Simulation summary

alpha-Al$_2$O$_3$, molybdenum-on-aluminum substitution, charge +2, spin 1/2, about C1 symmetry, nucleus: O with 3 Al at 1.89 to 2.06 Å and 1 Mo at 1.90 Å, 1.9 Å from the atom with the most spin by HSE => principal ¹⁷O hyperfine value (smallest in size) 6.65 MHz, principal ¹⁷O hyperfine value (middle in size) 10.8 MHz, principal ¹⁷O hyperfine value (largest in size) -23.0 MHz, core-polarization part of the isotropic ¹⁷O hyperfine coupling 5.49 MHz